RPBE//r2SCAN+rVV10 predicts that the reaction SiH3* + H* → SiH2* + H2(g) (elimination from an adsorbed fragment; the group's H leaves with the other site's H) at neighbouring atoms of two dimers in one row (Ge-SiH3 and Ge-H) on otherwise H-passivated Ge(001)-2×1 surface (lateral cell area of 2.56 nm²) (remark: not checked against measurements; may be too high, as the path was followed without spin; the path's product lies well above the lowest) has a reverse activation energy from the adsorbed products of 0.33 eV.
r2SCAN+rVV10 predicts that the etch step F(g) → F (on its neighbour Si), with the surface's Si-Si parted (the first reaction of F• near the Si-Si back bond of (*Si)2SiCl2; once the site has reacted with 1 Cl2) on Cl-terminated Si(111) with one Cl per top-layer Si atom (A = 1.15 nm² per surface cell) (remark: this method missed its lab check on barriers; a barrierless path may exist; an adsorbed atom starts beneath the surface; another bond may react more easily; includes the strain of a crowded layer; its electronic state is in doubt; semilocal DFT tends to lower or remove radicals' barriers; the etchant has already bound at the start; the saddle covers only part of the step; the saddle may be that of another motion) has a reverse reaction barrier of 1.20 eV.